Calculated properties

* a-Al2O3-coated a-InGaZn4O7, O atom (bonded to 1 Al at 1.80 Å, 1 Ga at 1.90 Å and 2 Zn at 2.01 to 2.19 Å; 2.6 Å from the defect's centre; 0.4 Å into the amorphous Al2O3 from the interface) at an O vacancy with added N (charge +2; spin moment 1 μB; 0.6 Å into the amorphous InGaZn4O7 from the interface) in a stack: PBEsol ΔSCF on HSE06 geometries (remark: atoms' shifts narrowly missed their lab check; one small model of the interface; includes a wider rearrangement of the stack) initial-state part of the O 1s shift (relative to the mean line inside the amorphous Al2O3 without the defect) 1.21 eV, final-state (screening) part of the O 1s shift (relative to the mean line inside the amorphous Al2O3 without the defect) -0.71 eV
* clean h-La2O3(0001) surface, O atom (bonded to H and C, and to La of the surface) of intact adsorbed acetic acid, at a coverage of 0.83/nm²: r2SCAN ΔSCF on r2SCAN+rVV10 geometries (remark: its lab check passed, but had no case like this; the substrate's O line converged slowly; at best metastable, as a reacted form is lower) initial-state part of the O 1s shift (relative to the substrate's own line) 2.07 eV
* low-cristobalite SiO2(101) covered with NH2 at an areal density of 4.9 nm⁻², O atom (in O2; bonded to O; accepting an H bond from N) of reacted O3 (split into H2NO (with NH2 from the slab, with no bond to the surface) and O2 (on Si)), at a coverage of 0.61/nm²: r2SCAN ΔSCF on r2SCAN+rVV10 geometries (remark: not checked against measurements; one of several forms of this termination; the surface is metastable, as it has a lower form; other products may be lower) initial-state part of the O 1s shift (relative to O bonded to 2 O in gaseous O3) -7.45 eV
* HfO2(001) (monoclinic, clean surface), surface O atom (bonded to Hf, and to O of the adsorbate; 0.3 Å above the adsorbate-free surface's top heavy atom) beside intact adsorbed O3, at a coverage of 0.95/nm²: r2SCAN ΔSCF on r2SCAN+rVV10 geometries (remark: its lab check passed, but had no case like this; the surface is metastable, as it has a lower form; at best metastable, as a reacted form is lower; a bond of the surface opens) initial-state part of the O 1s shift (relative to the substrate's own line) 1.11 eV
* (10-10) face of beta-Si3N4 bearing 4.5 NH2 and 4.5 NH species per square nanometre, O atom (in O2; bonded to O, and to Si of the surface; accepting an H bond from N) of reacted O3 (split into H2NO (with NH2 from the slab, with no bond to the surface) and O2 (on Si)), at a coverage of 0.76/nm²: r2SCAN ΔSCF on r2SCAN+rVV10 geometries (remark: not checked against measurements; other products may be lower) initial-state part of the O 1s shift (relative to O bonded to O in gaseous O3) -2.51 eV